Formula, Symmetry, expt., Theory, Result
beta-magnesium hydride, Pa-3, "MgH2 (tetragonal, P42/mnm): density = 1.45 g/cm³ (298 K)", HSE06, "calculated smallest direct band-gap energy Eg,dir 4.33 eV; density 1.59 g/cm³; decomposition energy (negative if stable) 32 meV atom⁻¹"
Eu2SiO4, C2/m, -, r²SCAN, shear elastic modulus 38 GPa; Young's modulus of elasticity 102 GPa